Computed values

| Crystal | Case | Theory | Remark | ¹¹⁵In isotropic hyperfine coupling constant [MHz] | A_min(¹¹⁵In) (hyperfine principal value of smallest magnitude) [MHz] | Principal value of A(¹¹⁵In) with the second-largest magnitude [MHz] | ¹¹⁵In A-tensor principal value (largest by absolute value) [MHz] |
|---|---|---|---|---|---|---|---|
| amorphous InGaZnO4 of low density (4.75 g/cm³) | In atom (neighbours O at 2.09, 2.09, 2.12, 2.13 and 2.23 Å; nearest metal Ga at 2.98 Å; 2.83 Å from the defect) at interstitial H (charge 0; as H on metal; nearest metals Zn at 1.7 Å, In at 2.6 Å, In at 2.8 Å, In at 3.0 Å and Ga at 3.2 Å) | HSE06 on r2SCAN geometries | a learned potential made the glass; the structure isn't a minimum in HSE06; this method's Ga and In couplings were 30 to 70% too small in two measured radicals; the isotropic part lacks core polarization; this form is never the stable one in HSE06 | -42.5 | -40.7 | -42.4 | -44.4 |